At the PBEsol level, ThAu$_2$Al$_2$ in P4/nmm, no. 129 (-1.5% biaxial strain in the (110) plane) shows a density of states N(E) averaged over approximately E$_F$ ± 0.2 eV of 0.408 states/eV per atom, a strain energy per atom of 5.545 meV per atom and an average in-plane stress (tensile positive) of -2.921 GPa. According to LDA, PbZn$_2$SSe$_2$ in P$\bar{3}$m1, no. 164 has a density of states N(E) averaged over approximately E$_F$ ± 0.2 eV of 0.072 states/eV per atom. According to PBEsol, a two-dimensional crystal of TaS$_2$ (+1.6% biaxial strain in its plane) has a density of states N(E) averaged over approximately E$_F$ ± 0.2 eV of 0.754 states/eV per atom, a strain energy per atom of 8.175 meV per atom and an avg. in-plane σ$_{2D}$ (tension > 0) of 2.484 N/m. According to PBE, Sb in Pm$\bar{3}$m, no. 221 (at 1 GPa) (remark: doubtful) has a density of states N(E) averaged over approximately E$_F$ ± 0.2 eV of 0.488 states/eV per atom. At the PBEsol level, Ni$_3$Au$_3$Sn$_2$ in Pm, no. 6 (remark: doubtful: the average over energy may be far from the value at the Fermi level itself, and can even change the other way) shows a density of states N(E) averaged over approximately E$_F$ ± 0.2 eV of 0.514 states/eV per atom. According to r2SCAN, ZrV$_2$SSe$_5$ in P3m1, no. 156 (-1.2% biaxial strain in the (0001) plane) has a density of states N(E) averaged over approximately E$_F$ ± 0.2 eV of 0.397 states/eV per atom, a spin polarization ratio near the Fermi energy of 66.87 % and a maximum spin magnetic moment on a single atom of 1.340 μ_B. According to PBEsol, Pt has a density of states N(E) averaged over approximately E$_F$ ± 0.2 eV of 1.821 states/eV per atom and an average Fermi velocity of 4.252 10⁵ m/s. At the GFN1-xTB (tight binding) level, Ge shows a density of states N(E) averaged over approximately E$_F$ ± 0.2 eV of 0.023 states/eV per atom, a G$_{VRH}$ of 33.22 GPa, a Young's modulus (Voigt–Reuss–Hill average) of 85.94 GPa, a ΔE relative to the 2H diamond structure of -7.99 meV per atom, a Poisson's ratio (Hill) of 0.294 and a Vickers hardness H$_V$ from an empirical formula of 5.016 GPa. As measured, Ge (Fd-3m) has a shear modulus of 55.7 GPa (isotropic average), a Young's modulus of 128 GPa, a Poisson's ratio of 0.28 and a Vickers hardness of 780 kgf/mm² (diamond). At the PBE level, Al2Cu in I4/mmm (-2% uniaxial strain along [100]) shows a density of states N(E) averaged over approximately E$_F$ ± 0.2 eV of 0.362 states/eV per atom and a uniaxial normal stress (compression negative) of -2.981 GPa. According to vdW-DF, CrFe$_3$ in R$\bar{3}$m, no. 166 (remark: not the ground state; doubtful) has a density of states N(E) averaged over approximately E$_F$ ± 0.2 eV of 1.371 states/eV per atom, an average Fermi velocity of 2.993 10⁵ m/s, a spin polarization ratio near the Fermi energy of 9.91 % and a maximum spin magnetic moment on a single atom of 1.793 μ_B. According to PBEsol, WMo in Ama2, no. 40 (+2.4% biaxial strain in the (010) plane) has a density of states N(E) averaged over approximately E$_F$ ± 0.2 eV of 0.529 states/eV per atom, a strain energy per atom of 24.66 meV per atom and an average in-plane stress (tensile positive) of 10.31 GPa. At the PBE level, La$_2$AgGaSb$_4$ in P$\bar{4}$m2, no. 115 shows a density of states N(E) averaged over approximately E$_F$ ± 0.2 eV of 0.423 states/eV per atom. According to PBEsol, VPtSe₄ in P2/m (under an applied pressure of 6 GPa) has a density of states N(E) averaged over approximately E$_F$ ± 0.2 eV of 0.486 states/eV per atom, a spin polarization ratio near the Fermi energy of 56.88 % and a maximum spin magnetic moment on a single atom of 1.258 μ_B. At the PBE level, MnVSi$_2$ in P2$_1$, no. 4 shows a density of states N(E) averaged over approximately E$_F$ ± 0.2 eV of 0.744 states/eV per atom, a spin polarization ratio near the Fermi energy of 4.94 % and a maximum spin magnetic moment on a single atom of 0.881 μ_B. According to PBEsol, MnTe in P6$_3$/mmc, no. 194 (+1.5% biaxial strain in the (11-20) plane, other dimensions held) has a density of states N(E) averaged over approximately E$_F$ ± 0.2 eV of 0.288 states/eV per atom, an average Fermi velocity of 3.220 10⁵ m/s, a maximum spin magnetic moment on a single atom of 3.836 μ_B, a strain energy per atom of 2.434 meV per atom and an average in-plane stress (tensile positive) of 1.403 GPa. When unstrained MnTe (NiAs type, P63/mmc) is measured, the ordered moment is 5 μB (for Mn). At the r2SCAN level, a sheet of Nb2CO2 (-1% biaxial strain in its plane) shows a density of states N(E) averaged over approximately E$_F$ ± 0.2 eV of 0.191 states/eV per atom, a strain energy per atom of 4.521 meV per atom and an avg. in-plane σ$_{2D}$ (tension > 0) of -4.170 N/m. According to LDA, SnSiS$_2$Te$_2$ in Pm, no. 6 has a density of states N(E) averaged over approximately E$_F$ ± 0.2 eV of 0.387 states/eV per atom. According to WC, ZrTaC in P3m1, no. 156 has a density of states N(E) averaged over approximately E$_F$ ± 0.2 eV of 0.982 states/eV per atom and an average Fermi velocity of 2.819 10⁵ m/s. According to PBE, TaWN$_2$ in Pmm2, no. 25 (+1.5% biaxial strain in the (100) plane) has a density of states N(E) averaged over approximately E$_F$ ± 0.2 eV of 0.417 states/eV per atom, an average Fermi velocity of 4.805 10⁵ m/s, a strain energy per atom of 10.01 meV per atom and an average in-plane stress (tensile positive) of 10.12 GPa. At the PBEsol level, Ru$_9$Rh in P$\bar{6}$m2, no. 187 (-2.4% biaxial strain in the (0001) plane) shows a density of states N(E) averaged over approximately E$_F$ ± 0.2 eV of 0.784 states/eV per atom, a strain energy per atom of 37.81 meV per atom and an average in-plane stress (tensile positive) of -20.07 GPa. According to optB88-vdW, FeCoSi$_4$ in R$\bar{3}$m, no. 166 (at 10 GPa) has a density of states N(E) averaged over approximately E$_F$ ± 0.2 eV of 0.567 states/eV per atom. At the PBEsol level, LaTiO3 in R-3c shows a density of states N(E) averaged over approximately E$_F$ ± 0.2 eV of 0.449 states/eV per atom. At the r2SCAN level, ZrCo$_3$B$_2$ in P6/mmm, no. 191 (+1% uniaxial strain along [11-20]) shows a density of states N(E) averaged over approximately E$_F$ ± 0.2 eV of 0.501 states/eV per atom, a strain energy per atom of 0.959 meV per atom and a uniaxial normal stress (compression negative) of 3.056 GPa. At the rSCAN level, TaWMo$_2$ in Fm$\bar{3}$m, no. 225 shows a density of states N(E) averaged over approximately E$_F$ ± 0.2 eV of 0.429 states/eV per atom and an average Fermi velocity of 7.321 10⁵ m/s. At the LDA (VWN) level, In$_2$Au$_3$Sn$_2$ in C2/m, no. 12 shows a density of states N(E) averaged over approximately E$_F$ ± 0.2 eV of 0.455 states/eV per atom. At the r2SCAN level, CdZnO$_2$ in P4/mmm, no. 123 (remark: doubtful) shows a density of states N(E) averaged over approximately E$_F$ ± 0.2 eV of 0.018 states/eV per atom. At the WC level, CrB-type NiB (+1.5% uniaxial strain along [001]) shows a density of states N(E) averaged over approximately E$_F$ ± 0.2 eV of 0.283 states/eV per atom and an average Fermi velocity of 4.868 10⁵ m/s. According to PBEsol, NiSn in Pnma, no. 62 (-1.5% uniaxial strain along [001]) has a density of states N(E) averaged over approximately E$_F$ ± 0.2 eV of 0.289 states/eV per atom, a strain energy per atom of 0.495 meV per atom and a uniaxial normal stress (compression negative) of -0.636 GPa. At the PBEsol level, RbBi$_2$ in Fd$\bar{3}$m, no. 227 (+2% biaxial strain in the (001) plane, other dimensions held) (remark: doubtful: the k-mesh, or the interpolation on it, may be too coarse) shows a density of states N(E) averaged over approximately E$_F$ ± 0.2 eV of 0.666 states/eV per atom. At the PBEsol level, fluorite-type NiSi$_2$ (+2.4% biaxial strain in the (001) plane, other dimensions held) shows a density of states N(E) averaged over approximately E$_F$ ± 0.2 eV of 0.321 states/eV per atom and an average Fermi velocity of 6.962 10⁵ m/s. According to r2SCAN, BaCuP in P63/mmc (at 1 GPa) has a density of states N(E) averaged over approximately E$_F$ ± 0.2 eV of 0.115 states/eV per atom. At the PBEsol level, CsCl-type LiHg (+1.5% uniaxial strain along [110]) shows a density of states N(E) averaged over approximately E$_F$ ± 0.2 eV of 0.302 states/eV per atom, an average Fermi velocity of 12.16 10⁵ m/s, a strain energy per atom of 0.442 meV per atom and a uniaxial normal stress (compression negative) of 0.227 GPa.